Calculated properties

gas-phase reaction Al(dmap)(CH3)2 → Al(CH3)2 + dmap, dmap: 1-dimethylamino-2-propoxide / PBE0-D3(BJ) (remark: not checked against measurements) / heat of reaction, ΔH, at 298 K 541.0 kJ mol⁻¹ / entropy change of the reaction at 298 K and 1 bar 215 J/(mol K)
protolytic elimination of HF from TiF4 + H2O2 to form Ti(OOH)F3 in the gas phase / PBE0-D3(BJ)//ωB97X-D3(BJ) (remark: the same calculation in ωB97M-V missed its lab check on transition metals' reaction enthalpies) / reaction enthalpy ΔHr (298 K) 23.0 kJ mol⁻¹
gas-phase reaction CH3CH2OH → C2H4 + H2O / optB88-vdW//PBE0-D3(BJ) (remark: not checked against measurements) / heat of reaction, ΔH, at 298 K 50.9 kJ mol⁻¹
the gas-phase reaction AlH3 + HF → AlH2F + H2 / ωB97M(2)//PBE0-D3(BJ) / ΔrH(298 K) -173.6 kJ mol⁻¹
gas-phase reaction Ni(CO)4 → Ni(CO)3 + CO / RPBE//PBE0-D3(BJ) (remark: the same calculation in ωB97M-V missed its lab check) / heat of reaction, ΔH, at 298 K 96.3 kJ mol⁻¹
gas-phase ligand-exchange reaction Al(CH3)3 + Si2H6 → AlH(CH3)2 + CH3SiH2SiH3 / r²SCAN-D4//ωB97X-D3(BJ) (remark: not checked against measurements) / reaction enthalpy ΔHr (298 K) 5.9 kJ mol⁻¹
bimolecular gas-phase insertion step SiH2 + SiH3CH3 → CH3SiH2SiH3 / PBE0-D3(BJ)//ωB97X-D3(BJ) / reaction enthalpy ΔHr (298 K) -245.8 kJ mol⁻¹
gas-phase reaction Hf(iBu)(OMe)3 → HfH(OMe)3 + Me2C=CH2 / CCSD(T)//PBE0-D3(BJ) (remark: not checked against measurements) / ΔrH(298 K) 101.1 kJ mol⁻¹
gas-phase reaction Si3H8 → SiH3SiH2 + SiH3 / r²SCAN-D4//PBE0-D3(BJ) (remark: not checked against measurements) / heat of reaction, ΔH, at 298 K 290.9 kJ mol⁻¹
protolytic elimination of HBr from BBr3 + CH3OH to form BBr2OCH3 in the gas phase / PW6B95-D3(BJ)//ωB97X-D3(BJ) / reaction enthalpy ΔHr (298 K) -79.6 kJ mol⁻¹
gas-phase reaction SiCl3OCH3 → SiHCl3 + HCHO / r²SCAN-D4//PBE0-D3(BJ) / heat of reaction, ΔH, at 298 K 204.6 kJ mol⁻¹
gas-phase reaction Ti(iPr)Cl3 → TiHCl3 + propene / CCSD(T)//PBE0-D3(BJ) (remark: not checked against measurements) / ΔrH(298 K) 143.9 kJ mol⁻¹
gas-phase reaction Hf(N(CH3)2)4 + cyclo[NHSiH2NHSiH2] → Hf(cyclo[NSiH2NHSiH2])(N(CH3)2)3 + HN(CH3)2, second reactant: a molecular model of a silazane ring of two Si; surface modeled: silicon nitride / PW6B95-D3(BJ)//ωB97X-D3(BJ) (remark: not checked against measurements; a structure keeps a stray imaginary mode) / reaction enthalpy ΔHr (298 K) -36.3 kJ mol⁻¹
the gas-phase reaction TeH(nPr) → TeH2 + propene / ωB97M(2)//PBE0-D3(BJ) (remark: not checked against measurements) / ΔrH(298 K) 85.4 kJ mol⁻¹
the gas-phase oxidative addition Ir(acac)(CO) + H2O → IrH(acac)(OH)(CO), acac: acetylacetonate / r²SCAN-D4//ωB97X-D3(BJ) (remark: the same calculation in ωB97M-V missed its lab check on transition metals' reaction enthalpies) / reaction enthalpy ΔHr (298 K) -131.6 kJ mol⁻¹
gas-phase reaction MoCl4(thf)2 + H2 → MoHCl3(thf)2 + HCl, thf: tetrahydrofuran / r²SCAN-D4//PBE0-D3(BJ) (remark: not checked against measurements) / ΔrH(298 K) 122.6 kJ mol⁻¹